First-principles data

According to DFT-PBEsol, tetragonal Ge2HfTiO6 (I4mm, tetragonal) has a hole effective mass (harmonic mean over directions) of 0.635 m₀.